DFT results

| crystal | symmetry | case | method | remark | result |
|---|---|---|---|---|---|
| Te2Se | P63mc, hexagonal | ε = +3% along [0001], all other strain components zero | LDA | - | average electron effective mass 0.10 m0 |
| Sc3HfN4 | Cmmm, orthorhombic | -1% [001] uniaxial strain | TM | - | calculated energy gap 0.00 eV |
| Ca2CrVO6 | C2/m | on the lattice of Ca2CrTaO6 | r²SCAN | - | maximum site-projected spin moment 2.722 Bohr magnetons |
| Nb4AlSn | I422, tetragonal | - | LDA | - | near-Fermi-level density of states (DOS, window half-width ≈ 0.2 eV) 0.876 states/eV per atom |
| FeCoAs | P-62m, hexagonal | - | rSCAN | doubtful | E_f -0.08 eV/atom |
| BiBr3 | R-3, rhombohedral | - | MACE-MPA-0+D3(BJ) (machine-learned potential) | - | elastic modulus C44 5.64 GPa; Voigt-Reuss-Hill Poisson ratio ν_VRH 0.277 |
| Zr5Ge3 | P63/mcm, hexagonal | - | r²SCAN | - | near-Fermi-level density of states (DOS, window half-width ≈ 0.4 eV) 0.492 states/eV per atom |
| KCuS | Cmcm | - | PBEsol | - | E_f -0.72 eV/atom |
| HfTi2PdNi3P4 | Pm, monoclinic | P = 4 GPa | r²SCAN | - | volume per atom 13.8 A^3/atom |
| AsSb | P21/m | - | PBEsol+D3(BJ) | doubtful: it includes the strain energy of another functional's geometry | relative energy E_rel (reference: C2/m structure) 155.6 meV/atom |
| Cs3FeO4 | I4/mmm, tetragonal | - | r²SCAN | - | volume per atom 22.9 A^3/atom |
| TiNi6Pb | P4/mmm, tetragonal | - | PBEsol | - | calculated energy gap 0.00 eV |